Computed values

r2SCAN+U run on WFeO3F2 in Cmcm finished: pressure derivative of the band gap = -33.7 meV/GPa, calculated dE_g/d ln V = 3.29 eV, calculated direct-gap volume deformation potential aV = 3.29 eV, d ln μ/d ln V of the magnetic moment μ = 0.04, incompressibility K = 97.6 GPa
r2SCAN+U+rVV10 run on TiCsI3 in C2/c finished: pressure derivative of the band gap = -100 meV/GPa, calculated dE_g/d ln V = 1.56 eV, calculated direct-gap volume deformation potential aV = 1.23 eV, d ln μ/d ln V of the magnetic moment μ = 0.13, incompressibility K = 15.6 GPa
DFT-r2SCAN run on calcium triphosphide (CaP3) in C2/m finished: pressure derivative of the band gap = -50.9 meV/GPa, calculated dE_g/d ln V = 2.91 eV, calculated direct-gap volume deformation potential aV = 2.15 eV, incompressibility K = 57.1 GPa
r2SCAN+rVV10 run on GST124 (GeSb2Te4) in R3m finished: pressure derivative of the band gap = -141 meV/GPa, calculated dE_g/d ln V = 4.31 eV, calculated direct-gap volume deformation potential aV = 4.39 eV, incompressibility K = 30.6 GPa